{"formula": "asymmetric high-angle Σ27 GB in fcc Ir (35.4°) with (1 -4 1) and (-11 -4 5) terminating planes and interstitial C", "case": "site ranked 18 of 148 from the most stable by a learned potential, 1.06 solute atoms per nm²", "xc": "LAK + Landauer transport", "remark": "the same calculation in r2SCAN missed its lab check on pure metals' clean boundaries", "added area-specific resistance vs. the undoped boundary [fΩ m²]": 0.011, "RA product [fΩ m²]": 0.660, "average probability that an electron coming from the (1 -4 1) grain is reflected [%]": 57.3, "average probability that an electron coming from the (-11 -4 5) grain is reflected [%]": 56.5, "specific Landauer conductance (per unit area) [×10¹⁵ S/m²]": 0.8624}
{"formula": "Si at a symmetric tilt GB (Σ11, GB plane (332), rotation axis [1-10]) in W (bcc)", "case": "substituting for W, 4.25 solute atoms per nm²", "xc": "PBEsol + Landauer transport", "remark": "the same calculation in r2SCAN missed its lab check on pure metals' clean boundaries; may not be converged", "added area-specific resistance vs. the undoped boundary [fΩ m²]": -0.3, "RA product [fΩ m²]": 1.24, "electron reflection coefficient R (mean) [%]": 53.4, "specific Landauer conductance (per unit area) [×10¹⁵ S/m²]": 0.4300}
{"formula": "P at the Σ13 (431)[-111] symmetric tilt grain boundary in fcc Cu", "case": "substituting for Cu, 1.02 solute atoms per nm²", "xc": "LAK + Landauer transport", "remark": "the same calculation in r2SCAN missed its lab check on pure metals' clean boundaries; may not be converged", "added area-specific resistance vs. the undoped boundary [fΩ m²]": 0.084, "RA product [fΩ m²]": 0.230, "electron reflection coefficient R (mean) [%]": 21.0, "specific Landauer conductance (per unit area) [×10¹⁵ S/m²]": 0.9118}
{"formula": "Mn substituting for Ru at the Σ5 (210)[001] symmetric tilt grain boundary in CsCl-type RuAl", "case": "0.84 solute atoms per nm²", "xc": "r²SCAN + Landauer transport", "remark": "this method missed its lab check on pure metals' clean boundaries; what a magnetic solute adds depends strongly on the functional; may not be converged", "added area-specific resistance vs. the undoped boundary [fΩ m²]": 0.18, "RA product [fΩ m²]": 1.99, "electron reflection coefficient R (mean) [%]": 72.7, "specific Landauer conductance (per unit area) [×10¹⁵ S/m²]": 0.3649}
{"formula": "θ-CuAl2 symmetric tilt grain boundary (112)[1-10] with substitutional Mo on Cu sites", "case": "1.21 solute atoms per nm²", "xc": "LAK + Landauer transport", "remark": "the same calculation in r2SCAN missed its lab check on pure metals' clean boundaries; may include another fault beside the boundary; a lower structure may exist; may not be converged", "added area-specific resistance vs. the undoped boundary [fΩ m²]": 0.323, "RA product [fΩ m²]": 0.936, "electron reflection coefficient R (mean) [%]": 47.7, "specific Landauer conductance (per unit area) [×10¹⁵ S/m²]": 0.5097}
{"formula": "W at the grain boundary of a Σ7 (321)[-111] symmetric tilt bicrystal of fcc Rh", "case": "substituting for Rh, 1.23 solute atoms per nm²", "xc": "LAK + Landauer transport", "remark": "the same calculation in r2SCAN missed its lab check on pure metals' clean boundaries; the solute hardly binds there; the solute's site lies off the boundary plane; may not be converged", "added area-specific resistance vs. the undoped boundary [fΩ m²]": 0.047, "RA product [fΩ m²]": 0.541, "electron reflection coefficient R (mean) [%]": 55.8, "specific Landauer conductance (per unit area) [×10¹⁵ S/m²]": 1.030}
{"formula": "silver at a Σ19 [1-10](116) symmetrical tilt grain boundary in body-centered cubic molybdenum", "case": "substituting for Mo, 1.63 solute atoms per nm²", "xc": "LAK + Landauer transport", "remark": "the same calculation in r2SCAN missed its lab check on pure metals' clean boundaries; may not be converged", "added area-specific resistance vs. the undoped boundary [fΩ m²]": 0.032, "RA product [fΩ m²]": 0.929, "electron reflection coefficient R (mean) [%]": 52.5, "specific Landauer conductance (per unit area) [×10¹⁵ S/m²]": 0.5653}
{"formula": "W substituting for Al at the Σ7 (321)[-111] symmetric tilt grain boundary in CsCl-type NiAl", "case": "1.09 solute atoms per nm²", "xc": "LAK + Landauer transport", "remark": "the same calculation in r2SCAN missed its lab check on pure metals' clean boundaries; may not be converged", "added area-specific resistance vs. the undoped boundary [fΩ m²]": 0.287, "RA product [fΩ m²]": 1.08, "electron reflection coefficient R (mean) [%]": 52.9, "specific Landauer conductance (per unit area) [×10¹⁵ S/m²]": 0.4912}
{"formula": "Al on the Si site at the (111) twin boundary in MnP-type NiSi", "case": "0.88 solute atoms per nm²", "xc": "LAK + Landauer transport", "remark": "the same calculation in r2SCAN missed its lab check on pure metals' clean boundaries; the solute hardly binds there; the solute's site lies off the boundary plane; may not be converged", "added area-specific resistance vs. the undoped boundary [fΩ m²]": -0.010, "RA product [fΩ m²]": 1.62, "electron reflection coefficient R (mean) [%]": 49.6, "specific Landauer conductance (per unit area) [×10¹⁵ S/m²]": 0.3061}
{"formula": "F at the Σ3 (112)[1-10] symmetric tilt grain boundary in fcc Al", "case": "substituting for Al, 5.12 solute atoms per nm²", "xc": "r²SCAN + Landauer transport", "remark": "this method missed its lab check on pure metals' clean boundaries; the solute changed the boundary's structure; may not be converged", "added area-specific resistance vs. the undoped boundary [fΩ m²]": 0.381, "RA product [fΩ m²]": 0.720, "electron reflection coefficient R (mean) [%]": 50.4, "specific Landauer conductance (per unit area) [×10¹⁵ S/m²]": 0.7004}
{"formula": "Zn at the symmetric tilt GB in hcp Ru with boundary plane (11-21) and tilt axis [1-100]", "case": "substituting for Ru, 1.19 solute atoms per nm²", "xc": "PBEsol + Landauer transport", "remark": "the same calculation in r2SCAN missed its lab check on pure metals' clean boundaries; may not be converged", "added area-specific resistance vs. the undoped boundary [fΩ m²]": 0.088, "RA product [fΩ m²]": 0.486, "electron reflection coefficient R (mean) [%]": 43.1, "specific Landauer conductance (per unit area) [×10¹⁵ S/m²]": 0.8876}